harmonic transition-state theory on optB88-vdW//rev-vdW-DF2 predicts that the elementary step CHF$_{2}$* + * → CF$_{2}$* + H* on Rh(100) (remark: the same calculation in rev-vdW-DF2 missed its lab check on barriers) has a base-10 logarithm of the forward reaction rate constant in s⁻¹ at 200 °C of 10.2, a base-10 logarithm of the forward reaction rate constant in s⁻¹ at 300 °C of 10.6, a base-10 logarithm of the forward reaction rate constant in s⁻¹ at 400 °C of 10.8 and a log10 of the site-normalized backward rate constant in s⁻¹ at unit coverages, 300 °C of 5.7.

optB88-vdW//rev-vdW-DF2 predicts that the CH$_{2}$C adsorbate on Ir(100) (remark: the same calculation in rev-vdW-DF2 missed its lab check) has a ΔE$_{form}$ (ref. CH$_{4}$(g) and H$_{2}$(g)) of 1.44 eV.

optB88-vdW//rev-vdW-DF2 predicts that the reaction MoO2(acac)2* → MoO(acac)2* + O* on Mo(110) precovered with 9.1 NH per nm² (1.75 nm² cell, acac: acetylacetonate) (remark: the same calculation in rev-vdW-DF2 missed its lab check on clean surfaces' barriers; the layer has a lower arrangement that the search missed; the barrier may be too high, as the path starts above the reactants' lowest state; the layer rearranges into a higher form than its reference, and a lower one may exist; any barrier to entering the layer is left out) has a transition-state energy relative to the gas-phase reactant of -2.41 eV.

RPBE on rescaled r²SCAN geometries predicts that a pair of substitutional tungsten (replacing ruthenium) and interstitial oxygen atoms in Ru (P6$_{3}$/mmc, hexagonal) (cell with 96 lattice sites, defect–defect distance 2.81 Å, 3 bridging host atoms, O 4-fold coordinated to Ru) (remark: not checked against measurements; the interaction reaches far, so further shells and periodic images may matter) has an E$_{b}$ (positive if bound) of -0.092 eV.

TASK on r²SCAN geometries predicts that wurtzite CdS (P63mc) with Al on 6.25% of the Cd sites (1.2×10²¹ cm⁻³) (periodic array of neutral dopants, at the undoped r2SCAN+rVV10 lattice, no spin-orbit coupling) (remark: not checked against measurements) has a carrier group velocity at the Fermi surface divided by that of the pristine host band, corrected for the array's zone folding of 0.98, a Bloch character of the unfolded band at the Fermi energy of 93 %, an aluminum admixture in the band at the Fermi energy of 2.1 % and a projection of the pristine host band onto the atom the dopant replaces, at the Fermi surface of 3.2 %.

DFT-r2SCAN gives a Zn atom (neighbours O at 2.00, 2.02, 2.08, 2.12 and 2.13 Å; nearest metal In at 3.02 Å) in amorphous In-Ga-Zn-O (In:Ga:Zn = 4:1:1) (sample 7, generated by quenching, no defect introduced) (remark: not checked against measurements; a learned potential made the glass) an initial-state Zn 1s binding energy relative to the average for zinc in the defect-free film of -0.39 eV.

DFT-r2SCAN gives C$_{\mathrm{O}}$-N$_{\mathrm{O}}$ in o-HfO$_{2}$ (Pca2$_{1}$, orthorhombic) (charge +3, at a 3-fold site of O, C1 symmetry, atom: the defect's C, with 1 N, 1 O and 3 Hf as neighbours) (remark: the structure may be metastable in r2SCAN) an Einstein wavenumber ν̃_E in the stiffest direction with the remaining atoms held fixed of 1210 1/cm, a ν̃_E (intermediate-stiffness axis, all other atoms fixed) of 692 1/cm and an Einstein-oscillator wavenumber ν̃_E for one atom vibrating along its axis of smallest force constant in an otherwise rigid lattice of 425 1/cm.

optB86b-vdW on r²SCAN geometries gives the Y$_{\mathrm{Ti}}$ defect in Ti$_{5}$Si$_{3}$ (titanium silicide) (P6$_{3}$/mcm, hexagonal) (most favorable crystallographically distinct site, rich conditions limited only by the pure elements or spontaneous vacancies, no other intermetallics or compounds included) (remark: not checked against measurements) a dissolution energy of Y from bulk Y (Ti-rich) of 0.74 eV and a dissolution energy of Y from bulk Y (Si-rich) of -0.50 eV.

ωB97M-V/SMD//B3LYP-D4 gives the fourth intermediate in the aqueous cleavage of the Zr-O bond of Zr(OH)2F-OZr(OH)3 (a cluster model of ZrO2) by H2O2 (keeping its O-O bond) (3 further explicit waters, etchant at 1 mol/L, a path on which the metal first binds the new group; at this point: with the bond whole and a new group other than water on the metal) a Wiberg index of the scissile Zr–O bond to the leaving group of 0.48, an intrinsic atomic orbital partial charge on the central zirconium atom of 1.73 e and an IAO atomic charge on the departing O atom of -0.82 e.

DFT-r2SCAN gives a Zn atom (bonded to 4 O; 3.90 Å from the defect) (the higher in coupling of 2 such) at an O vacancy (charge 0; the missing O was bonded to 1 Ga and 3 Zn; nearest metals Zn at 1.4 Å, Zn at 1.8 Å, Zn at 2.1 Å, Ga at 2.2 Å and Ga at 3.5 Å) in amorphous GaZnO_x (Ga/Zn = 1/1) (remark: such values missed their lab check; a learned potential made the glass) a C_Q(⁶⁷Zn) of 27.5 MHz and an asymmetry parameter η of the electric field gradient tensor of 0.85.

r²SCAN+rVV10 predicts that the reaction HCl(g) → Cl* + H* (dissociative adsorption; Cl goes to the In adatom and H to the In rest atom) at an adatom and the nearest rest atom (bare In and bare In) on clean InN(0001) with a 2×2 In-adatom reconstruction (1.30 nm² supercell) (remark: this method missed its lab check on barriers; a barrierless path may exist; the path was followed in a higher electronic state) has a saddle-point energy relative to the separated reactants of -0.07 eV.

B3LYP-D4/C-PCM gives the first transition state in the aqueous cleavage of the Ge-Ge bond of GeH(OH)2-GeH3 (a cluster model of germanium) by acid hydrolysis with H3O⁺ (3 further explicit waters, etchant at 1 mol/L, direct path with no adduct; at this point: Ge-O forms, Ge-Ge breaks and H transfer) a Ge(central)–Ge(leaving) bond length of 3.399 Å, an absolute value of the imaginary frequency of 95 1/cm, a d(Ge–O) of the forming bond of 1.818 Å and a forming bond–leaving group bond angle of 169 degrees.